Q: What does HSE06 on r2SCAN geometries give for a Ga atom (with a share of the trapped electrons; neighbours O at 1.88, 1.89 and 2.01 Å; nearest metal Ga at 2.43 Å; 1.48 Å from the defect) at an O vacancy (charge 0; the missing O was bonded to 3 Ga; nearest metals Ga at 1.5 Å, Ga at 1.6 Å, Ga at 2.6 Å, Ga at 3.5 Å and Zn at 3.5 Å) in a-In–Ga–Zn–O with cation ratio In:Ga:Zn = 1:4:1 (remark: such values missed their lab check; a learned potential made the glass; the sign means little, as η is near 1)?
A: The ⁷¹Ga NMR quadrupolar coupling parameter C_Q is 29.3 MHz and the asymmetry parameter η of the electric field gradient tensor is 0.98.

Q: What does LAK on r2SCAN geometries give for a Ga atom (bonded to 4 O at 1.83 to 1.84 Å) in gallium zinc oxide (amorphous, 5 Ga per 1 Zn) (melt-quench model no. 6, without defects) (remark: such values missed their lab check; a learned potential made the glass)?
A: The ⁷¹Ga NMR quadrupolar coupling parameter C_Q is 11.9 MHz.

Task: estimate the LAK on r2SCAN geometries result for a Ga atom (bonded to 4 O at 1.82 to 1.87 Å) in amorphous Ga-Zn oxide (Ga:Zn = 2:1) (defect-free, quenched sample 5) (remark: such values missed their lab check; a learned potential made the glass; the sign means little, as η is near 1).
Answer: ⁷¹Ga NMR quadrupolar coupling parameter C_Q -10.4 MHz

Q: What does LAK on r2SCAN geometries give for a Ga atom (bonded to 4 O at 1.82 to 1.88 Å) (the lower in coupling of 2 such) in gallium zinc oxide (amorphous, 1 Ga per 5 Zn) (melt-quench model no. 7, without defects) (remark: such values missed their lab check; a learned potential made the glass)?
A: The ⁷¹Ga NMR quadrupolar coupling parameter C_Q is 9.4 MHz.

Task: estimate the r²SCAN result for a Ga atom (bonded to 4 O; 3.99 Å from the defect) at an O vacancy (charge 0; the missing O was bonded to 3 In and 2 Zn; nearest metals In at 1.5 Å, In at 2.3 Å, In at 2.4 Å, Zn at 2.4 Å and Zn at 2.5 Å) in a-In–Ga–Zn–O with cation ratio In:Ga:Zn = 4:1:1 (remark: such values missed their lab check; a learned potential made the glass).
Answer: ⁷¹Ga NMR quadrupolar coupling parameter C_Q -25.1 MHz and asymmetry parameter η of the electric field gradient tensor 0.70

Task: estimate the LAK on r2SCAN geometries result for a Ga atom (bonded to 5 O; 3.95 Å from the defect) at an O vacancy holding one H (charge -1; as H on metal; the missing O was bonded to 2 In and 1 Ga; nearest metals Ga at 1.7 Å, In at 1.8 Å, In at 2.2 Å, Ga at 3.1 Å and Ga at 3.4 Å) in a-In–Ga–Zn–O with cation ratio In:Ga:Zn = 3:2:1 (remark: such values missed their lab check; a learned potential made the glass; it may ionize in a larger cell; metals trap two of the electrons, and in HSE06 such forms are almost never as stable as charge +1).
Answer: ⁷¹Ga NMR quadrupolar coupling parameter C_Q 18.0 MHz

Task: estimate the r²SCAN result for a Ga atom (bonded to 4 O; 3.59 Å from the defect) at an O vacancy holding one H (charge -1; as H on metal; the missing O was bonded to 3 In and 1 Ga; nearest metals Ga at 2.0 Å, In at 2.3 Å, In at 2.3 Å, In at 2.4 Å and Ga at 2.8 Å) in a-In–Ga–Zn–O with cation ratio In:Ga:Zn = 2:3:1 (remark: such values missed their lab check; a learned potential made the glass; it may ionize in a larger cell; metals trap two of the electrons, and in HSE06 such forms are almost never as stable as charge +1; includes a lasting rearrangement of the glass).
Answer: ⁷¹Ga NMR quadrupolar coupling parameter C_Q -7.6 MHz and asymmetry parameter η of the electric field gradient tensor 0.63

Task: estimate the HSE06 on r2SCAN geometries result for a Ga atom (bonded to 4 O; 2.77 Å from the defect) at an O vacancy holding one H (charge +1; as H on metal; the missing O was bonded to 2 Ga and 1 Zn; nearest metals Ga at 1.8 Å, Zn at 1.9 Å, Ga at 2.8 Å, Ga at 3.2 Å and In at 3.5 Å) in a-In–Ga–Zn–O with cation ratio In:Ga:Zn = 10:1:1 (remark: such values missed their lab check; a learned potential made the glass; the sign means little, as η is near 1).
Answer: ⁷¹Ga NMR quadrupolar coupling parameter C_Q 18.3 MHz

Task: estimate the LAK on r2SCAN geometries result for a Ga atom (bonded to 4 O; 3.58 Å from the defect) at interstitial H (charge -1; as H on metal; nearest metals Ga at 1.7 Å, Zn at 2.2 Å, In at 2.2 Å, Zn at 2.8 Å and In at 3.1 Å) in a-In–Ga–Zn–O with cation ratio In:Ga:Zn = 1:1:2 (remark: such values missed their lab check; a learned potential made the glass; usually not the lowest form at this charge).
Answer: ⁷¹Ga NMR quadrupolar coupling parameter C_Q 16.4 MHz

Q: What does LAK on r2SCAN geometries give for a Ga atom (bonded to 6 O; 3.72 Å from the defect) at an O vacancy with one H 3.3 Å away (charge -1; as H on metal; the missing O was bonded to 1 In and 2 Ga; the metals nearest to the vacant site are In at 1.5 Å, Ga at 1.7 Å, Ga at 2.7 Å, Ga at 3.5 Å and In at 3.7 Å) in indium gallium oxide (amorphous, 1 In per 1 Ga) (remark: such values missed their lab check; a learned potential made the glass; metals trap two of the electrons, and in HSE06 such forms are almost never as stable as charge +1)?
A: The ⁷¹Ga NMR quadrupolar coupling parameter C_Q is -17.5 MHz.

Q: What does LAK on r2SCAN geometries give for a Ga atom (bonded to 4 O at 1.83 to 1.88 Å) (the higher in coupling of 2 such) in indium gallium oxide (amorphous, 1 In per 2 Ga) (melt-quench model no. 5, without defects) (remark: such values missed their lab check; a learned potential made the glass)?
A: The ⁷¹Ga NMR quadrupolar coupling parameter C_Q is 11.1 MHz.

Task: estimate the LAK on r2SCAN geometries result for a Ga atom (with a share of the trapped electrons; neighbours O at 1.91, 1.99 and 2.03 Å; H at 1.72 Å; nearest metal In at 2.75 Å; 1.72 Å from the defect) at an O vacancy holding one H (charge -1; as H on metal; the missing O was bonded to 1 In and 2 Ga; nearest metals In at 1.9 Å, Ga at 2.0 Å, Ga at 2.8 Å, Ga at 3.5 Å and Ga at 3.6 Å) in indium gallium oxide (amorphous, 1 In per 5 Ga) (remark: such values missed their lab check; a learned potential made the glass; it may ionize in a larger cell; metals trap two of the electrons, and in HSE06 such forms are almost never as stable as charge +1).
Answer: ⁷¹Ga NMR quadrupolar coupling parameter C_Q 15.5 MHz and asymmetry parameter η of the electric field gradient tensor 0.73

Task: estimate the HSE06 on r2SCAN geometries result for a Ga atom (neighbours O at 1.82, 1.87, 2.04 and 2.12 Å; H at 1.69 Å; nearest metal Zn at 2.72 Å; 1.67 Å from the defect) at an O vacancy holding one H (charge +1; as H on metal; the missing O was bonded to 2 In and 1 Ga; nearest metals Ga at 1.7 Å, In at 2.2 Å, In at 2.3 Å, Ga at 3.0 Å and Zn at 3.1 Å) in low-density amorphous InGaZnO₄ (4.75 g/cm³) (remark: such values missed their lab check; a learned potential made the glass).
Answer: ⁷¹Ga NMR quadrupolar coupling parameter C_Q 16.8 MHz and asymmetry parameter η of the electric field gradient tensor 0.48

Q: What does r²SCAN give for a Ga atom (neighbours O at 1.81, 1.85, 1.88 and 1.92 Å; nearest metal Ga at 2.99 Å; 1.99 Å from the defect) at an O vacancy (charge +2; the missing O was bonded to 3 Ga; nearest metals Ga at 2.0 Å, Ga at 2.2 Å, Ga at 2.6 Å, Ga at 3.1 Å and Ga at 3.4 Å) in am-Ga₂O₃ (remark: such values missed their lab check; a learned potential made the glass)?
A: The ⁷¹Ga NMR quadrupolar coupling parameter C_Q is 17.1 MHz and the asymmetry parameter η of the electric field gradient tensor is 0.62.

Task: estimate the LAK on r2SCAN geometries result for a Ga atom (bonded to 4 O; 3.06 Å from the defect) at interstitial H (charge -1; as a hydroxyl; nearest metals Zn at 2.5 Å, Ga at 2.5 Å, Ga at 2.6 Å, Zn at 2.9 Å and Ga at 3.1 Å) in a-In–Ga–Zn–O with cation ratio In:Ga:Zn = 1:2:1 (remark: such values missed their lab check; a learned potential made the glass; it may ionize in a larger cell; metals trap two of the electrons, and in HSE06 such forms are almost never as stable as charge +1; includes a lasting rearrangement of the glass).
Answer: ⁷¹Ga NMR quadrupolar coupling parameter C_Q -8.1 MHz

Task: estimate the LAK on r2SCAN geometries result for a Ga atom (bonded to 4 O at 1.83 to 1.87 Å) in amorphous Ga-Zn oxide (Ga:Zn = 1:1) (defect-free, quenched sample 8) (remark: such values missed their lab check; a learned potential made the glass).
Answer: ⁷¹Ga NMR quadrupolar coupling parameter C_Q 19.5 MHz